Simulation summary

Task: estimate the SevenNet-0+D3(BJ) (machine-learned potential) result for Ag2CsI3 (Immm).
Answer: bulk modulus 21 GPa

Q: What does HSE06 give for CoLaP (I41md) (remark: doubtful: a missing or small moment may come from starting with too little spin, or none)?
A: The bulk modulus is 119 GPa.

Task: estimate the PBEsol result for CuIn7Au4 (P-43m).
Answer: bulk modulus 75 GPa

Q: What does PBEsol give for NiIr2La2 (Immm)?
A: The bulk modulus is 125 GPa.

Q: What does PET-OMat-S (machine-learned potential) give for Ga4AlAs2P3 (Imm2)?
A: The bulk modulus is 70 GPa.

Q: What does HSE06 give for BaMg2Ag2 (I4/mmm)?
A: The bulk modulus is 34 GPa.

Task: estimate the PBEsol result for PdCaO3 (P6322).
Answer: bulk modulus 106 GPa

Task: estimate the PET-OMat-S (machine-learned potential) result for TlGa3InSb5 (R3m).
Answer: bulk modulus 39 GPa

Task: estimate the PET-OMat-S (machine-learned potential) result for Rh2WMg (P4/mmm).
Answer: bulk modulus 166 GPa

Q: What does HSE06 give for ordered K0.5Na0.5CdBi (P4mm)?
A: The bulk modulus is 19 GPa.

Task: estimate the PBEsol result for AuKBr2 (P63/mmc).
Answer: bulk modulus 9 GPa

Task: estimate the PBEsol result for ordered Pt2Ge0.5Si0.5 (P4/mmm).
Answer: bulk modulus 213 GPa

Q: What does PBEsol give for HfY2N3 (P-3m1)?
A: The bulk modulus is 206 GPa.

Task: estimate the SevenNet-0 (machine-learned potential) result for ordered Mg0.75Hg0.25O (Pmmm).
Answer: bulk modulus 145 GPa

Q: What does MACE-MPA-0 (machine-learned potential) give for Ag4NiAu (P4/mmm)?
A: The bulk modulus is 97 GPa.

Q: What does SevenNet-l3i5 (machine-learned potential) give for sodium hafnate (C2/c)?
A: The bulk modulus is 58 GPa.

Task: estimate the HSE06+D3(BJ) result for ordered PdSe0.75S1.25 (P3m1).
Answer: bulk modulus 82 GPa

Q: What does SevenNet-l3i5 (machine-learned potential) give for SnCuYSe3 (Ama2)?
A: The bulk modulus is 32 GPa.

Q: What does PET-OMat-S (machine-learned potential) give for ordered Cd0.2Hg0.6Zn0.2S (R3m)?
A: The bulk modulus is 53 GPa.

Task: estimate the MACE-MPA-0 (machine-learned potential) result for PtSrBaCl (P21/m).
Answer: bulk modulus 24 GPa

Task: estimate the PBEsol result for OsSrRb2O6 (Fm-3m).
Answer: bulk modulus 79 GPa

Task: estimate the PBEsol result for CdPb2S3 (P-3m1).
Answer: bulk modulus 67 GPa

Q: What does rVV10 give for ordered Al0.25Ga0.75OF (P3m1)?
A: The bulk modulus is 144 GPa.

Task: estimate the HSE06 result for Sn4PdPt (P4/mmm).
Answer: bulk modulus 94 GPa

Q: What does rVV10 give for Ti3Se5Te (P3m1)?
A: The bulk modulus is 37 GPa.

Q: What does PBEsol give for NiAgBi4 (P4/mmm)?
A: The bulk modulus is 72 GPa.

Q: What does PBEsol give for GaTlK2Se6 (Cm)?
A: The bulk modulus is 20 GPa.

Q: What does PBEsol give for Ga2AsSb (P4/nmm)?
A: The bulk modulus is 53 GPa.

Task: estimate the PET-OMat-S (machine-learned potential) result for V2HfTa3C6 (P4mm).
Answer: bulk modulus 282 GPa

Task: estimate the PBEsol result for AgCaSb (F-43m).
Answer: bulk modulus 57 GPa

Task: estimate the PBEsol result for Rh3NbTi2 (P4/mmm).
Answer: bulk modulus 222 GPa

Q: What does LDA give for ZrCo2Ge2 (I4/mmm)?
A: The bulk modulus is 188 GPa.